First-principles data

With HSE06 on r²SCAN geometries, we obtain for a Ga atom (neighbours O at 1.89, 1.89 and 1.94 Å; nearest metal In at 2.99 Å; 1.88 Å from the defect) with the most spin in its sphere at an O vacancy holding one H (charge 0; as H on metal; the missing O was bonded to 2 In and 1 Ga; nearest metals Ga at 1.9 Å, In at 2.3 Å, Zn at 2.7 Å, In at 2.7 Å and In at 3.6 Å) in InGaZnO4 (amorphous, quench rate = 270 K/ps) (remark: not checked against measurements; a learned potential made the glass; it may ionize in a larger cell; this method's Ga and In couplings were 30 to 70% too small in two measured radicals; the isotropic part lacks core polarization; this form is never the stable one in HSE06) an isotropic average Tr(A)/3 of the ⁶⁹Ga hyperfine tensor of 4215 MHz, a smallest-magnitude principal value of the ⁶⁹Ga hyperfine tensor of 4134 MHz, an intermediate-magnitude principal value of the ⁶⁹Ga hyperfine tensor of 4135 MHz and a gallium-69 principal hyperfine parameter A of largest magnitude of 4377 MHz. With hybrid DFT (HSE06), we obtain for a near-interface Si vacancy, HfO2/SiO2 on (110) Si (0.6 Å into the Si from interface 4, the lower (110) face of Si against SiO2, at a site bonded to 1 O + 3 Si) (remark: one site in one model; one charge is only metastable; the defect moves or rebonds away from this site; includes a wider rearrangement of the stack; not converged with the cell's size; this method missed its lab check; includes rebonding) a vertical trap level E_T − E_V(Si) for charge -2 → -1 of 0.80 eV, a Franck-Condon relaxation energy in charge state -1 after the vertical transition from -2 of 0.34 eV and a total mass-weighted displacement, -1/-2 of 16.2 amu^½ Å. With rev-vdW-DF2, we obtain for H diffusion from a deeper to a shallower site at Co/Si-terminated CoSi(100) (most weakly bound atom of a 10.3 atoms/nm² H adlayer (8 per cell), the rest remaining adsorbed, from its most stable site at a depth of 2.15–4.3 Å to its most stable subsurface site within 2.15 Å of the surface) (remark: not checked against measurements; metastable, as a structure with two adatoms bonded lies lower; a lower minimum on the inner side makes the barrier from there higher; not the effective barrier, as the route passes a lower minimum that would trap the atom) an energy of the saddle point relative to the starting site, without zero-point energy of 0.49 eV. With TASK on r²SCAN geometries, we obtain for GaAs (F-43m) with Ca on 3.12% of the Ga sites (6.9×10²⁰ cm⁻³) (periodic array of neutral dopants, at the undoped r2SCAN lattice, no spin-orbit coupling) (remark: not checked against measurements) a position of the L conduction-band minimum relative to E_c before doping of 0.337 eV and a conduction valley shift (E_L − E_c)_doped − (E_L − E_c)_undoped of 0.025 eV. Calculations on a single Si vacancy in the near-interface region of Al2O3 on (001)-oriented Si (at a depth of 4.6 Å in the Si from interface 1, between its upper (001) surface and Al2O3, site bound to 4 Si) with hybrid DFT (HSE06) (remark: one site in one model; a metastable level; the defect moves or rebonds away from this site; a nearby site is lower; a lower state of another sort isn't counted; includes a wider rearrangement of the stack; not converged with the cell's size; this method missed its lab check) yield a (-1/-2) charge transition level above the Si VBM of 0.56 eV, a trap level depth E_c − E_t for the -1/-2 transition, relative to E_c of silicon of 0.56 eV, a (-1/-2) charge transition level above the VBM of amorphous Al2O3 of 2.76 eV and a trap level (-1/-2) below E_C of a-Al2O3 of 2.67 eV. Calculations on Co(CH2CHCH2)(CO)3* dissociation into Co(CO)3* and CH2CHCH2* on the Co/Si-terminated CoSi2(110) surface with r²SCAN+rVV10//rev-vdW-DF2 (remark: the same calculation in rev-vdW-DF2 missed its lab check; the path may rise further; only an estimate, as no saddle converged; further bonds break past the saddle) yield a saddle-point energy with respect to the gaseous reactant of -0.50 eV. Calculations on B on Si's site next to interstitial Cu in alpha-quartz SiO2 [P3221] (net spin 1 μB at charge -1 and 0 μB at charge -2, in a metastable form at charge -2) with HISS (remark: one charge is never the lowest (negative U); such values missed their lab check) yield an emission bandwidth at 0 K for hole capture by a center of charge -2 of 0.68 eV. With hybrid DFT (HSE06), we obtain for Mn on C's site in C [Fd-3m] (charge 0, spin 1/2, about D2d symmetry, nucleus: C with 4 C at 1.51 to 1.55 Å, 2.55 Å from the atom with the most spin, mean of 4 alike) a smallest-magnitude principal component of the carbon-13 HFC tensor of 21.0 MHz, a ¹³C hyperfine tensor eigenvalue with the second-largest absolute value of 21.3 MHz, a ¹³C hyperfine tensor eigenvalue with the largest absolute value of 28.3 MHz and a core spin-polarisation contribution to the ¹³C Fermi contact term of -1.43 MHz.